Calculated properties

| Crystal | Space group | System | Method | Remark | Lowest optical phonon frequency at Γ (imaginary shown as negative) [cm⁻¹] |
|---|---|---|---|---|---|
| NiGeF4 | C2/c | - | PET-OMat-S (machine-learned potential) | - | -115.7 |
| Au3In2 | #166 | - | PET-MAD-S 1.6 (machine-learned potential) | doubtful: it relaxed to a cell whose proportions differ from the given one's by over 8% | 62.23 |
| CS2 | P42/mnm | at 1.5 GPa | rVV10 | - | 75.23 |
| YTiMoIr2 | I-4m2 | - | HSE03 | - | 115.8 |
| W6NiGa | #200 | - | SevenNet-0 (machine-learned potential) | - | 81.66 |
| Nb2Cu3Ir | P63/mmc | - | MACE-MPA-0 (machine-learned potential) | - | 32.30 |
| Nb2Ru7 | C2/m | - | PET-OMat-S (machine-learned potential) | - | 26.02 |
| Mg2NiCu3 | R-3m | - | PET-OMat-S (machine-learned potential) | - | 98.44 |
| IrSi4O10 | #130 | - | rVV10 | - | -44.54 |
| K4Au2PBi | #38 | - | PET-OMAD-S (machine-learned potential) | - | 31.55 |
| Hf2Fe3Ni4 | #12 | - | PET-OMat-S (machine-learned potential) | - | 88.47 |
| LuCo | #166 | - | PET-OMat-S (machine-learned potential) | - | 146.0 |
| Pb5S2Se2Te | C2/m | - | PET-OMAD-S (machine-learned potential) | - | 30.82 |
| TiCr2Co9 | P4/mmm | - | MACE-MPA-0 (machine-learned potential) | - | 112.0 |
| CO2 | Pnma | at 1 GPa | rVV10 | - | 52.56 |
| TiPdGe | #187 | - | PET-OMat-S (machine-learned potential) | - | 59.04 |
| Hg4SSe3 | P3m1 | - | Stillinger-Weber (force field) | - | 32.07 |
| neptunium (Np) | #129 | +3.6% biaxial strain in the (001) plane | PBEsol | - | 42.15 |
| ordered Ba0.5Sr0.5AuSF | #99 | - | LDA | - | -73.86 |
| V4Fe4Zn3Cu | #107 | - | SevenNet-0 (machine-learned potential) | - | 76.18 |
| TiMoCN | #123 | on the lattice of TiZrCN | optB88-vdW | - | 103.9 |
| La3In2Ga | #164 | - | PBEsol | - | 59.69 |
| ordered Mg0.2Cd0.8S0.6Se0.4 | #160 | - | MACE-MPA-0 (machine-learned potential) | - | 24.92 |
| Li5MnPt6 | #71 | - | PBEsol | not the ground state | 61.72 |
| MoPd4 | #87 | - | MEAM (force field) | - | 122.7 |
| Ag2AlO4 | #88 | - | MACE-MPA-0 (machine-learned potential) | - | -173.7 |
| NaLiZnSe2 | P3m1 | - | SevenNet-0+D3(BJ) (machine-learned potential) | - | 67.75 |
| La3Sb2Te | #164 | - | PBEsol | - | 71.60 |
| La2NiHfO6 | R-3 | - | CHGNet 0.3.0 (machine-learned potential) | not the ground state | -43.27 |
| CrFe5Tl2 | I4/mmm | - | PET-OMat-S (machine-learned potential) | - | 48.78 |
| CsTlF2 | #38 | - | optB88-vdW | doubtful: it relaxed to a cell whose proportions differ from the given one's by over 8% | 26.98 |
| ordered Cd0.375Hg0.625S0.5Se0.5 | #156 | - | MACE-MPA-0 (machine-learned potential) | - | 13.62 |